DFT results

Mo3Se4 (R-3) was studied in DFT (r2SCAN), where its unit-cell edge length a equals 9.770 Å and its c equals 11.35 Å. Experimentally, it has a = 9.54, c = 11.21 Å.